DFT results

compound, space group, case, functional, remark, result
Bi1 N1 Y2, "P4/nmm, tetragonal", -, PBEsol, -, density of states within about 0.2 eV of the Fermi level 0.118 states/eV per atom
C5 Si2 Ti1 V2, "P3m1, trigonal", "biaxial ε∥ = +0.5%, (0001) plane", r²SCAN, -, strain normal to the (0001) plane -0.329 %
Cd5HgSe4Te2, P3m1, -, Stillinger-Weber (force field), -, bulk modulus 48 GPa
Zr3Bi2As, Cmcm, -, PBEsol, -, density of states within about 0.4 eV of the Fermi level 0.554 states/eV per atom; shear modulus (Hill average) 65.88 GPa; Young's modulus (Hill average) 163.9 GPa; Poisson's ratio (Hill average) 0.244; longitudinal speed of sound in a polycrystal 4.547 km/s; transverse speed of sound in a polycrystal 2.646 km/s
strontium tin oxide, "Imma, orthorhombic", uniaxial strain ε = +2.4% along [010], PBEsol+D3(BJ), doubtful, hole mass (harmonic mean over directions) 1.764 m_e
Ba6Ni5O15, R32, -, optB86b-vdW+U, -, largest spin moment on one atom 1.721 μB
intermetallic Hf3CdHg2Ga6, "C2/m, monoclinic", under an applied pressure of 3 GPa, PBEsol, -, volume 17.3 Å³/atom
intermetallic Pt10NiPd, "C2/m, monoclinic", -, r²SCAN, -, magnetic moment 0.17 μB/atom
intermetallic MgY2Ag, "Amm2, orthorhombic", -, WC, -, density of states within about 0.2 eV of the Fermi level 1.334 states/eV per atom; mean Fermi velocity 2.262 10⁵ m/s
Hg1 K2 Si1 Te4, "P4/nbm, tetragonal", "P-42m configuration, 100% heteroatomic pairs", r²SCAN, -, computed band gap 0.93 eV
C9Fe3O9Te2, P-1, at 1.5 GPa, r2SCAN+rVV10+SOC, -, computed smallest direct gap 1.960 eV
C2 N1 Y6, "C2/m, monoclinic", -, r²SCAN, -, lattice constant a 15.87 Å; lattice constant b 3.587 Å; lattice constant c 7.310 Å; density 4.721 g/cm³; mean distance to the nearest neighbour 2.451 Å; β of the conventional cell 105.0 °